Calculated properties

At the r2SCAN+rVV10 level, the point defect Ti$_\text{Al}$ in In$_{3}$AlAs$_{4}$ [P$\bar{4}$3m, cubic] (chemically ordered alloy) shows a Bader charge of the Ti atom in charge state +1 of 1.57 e and a Bader charge of the Ti atom in charge state 0 of 1.47 e.
At the r2SCAN meta-GGA level, interstitial Ti in beta-MoSi2 [P6222] (remark: may be far off, from a poor partition) shows a Bader charge of the Ti atom in charge state +2 of 0.90 e and a Bader charge of the Ti atom in charge state 0 of 0.64 e.
According to r2SCAN meta-GGA, the point defect Ti$_\text{i}$ in c-boron monophosphide (remark: this charge state isn't settled) has a Bader charge of the Ti atom in charge state +1 of 1.18 e and a Bader charge of the Ti atom in charge state 0 of 1.11 e.
According to r2SCAN+rVV10, the point defect Ti$_\text{B}$ in hexagonal boron nitride has a Bader charge of the Ti atom in charge state +1 of 2.02 e, a Bader charge of the Ti atom in charge state 0 of 1.79 e and a Bader charge of the Ti atom in charge state -1 of 1.64 e.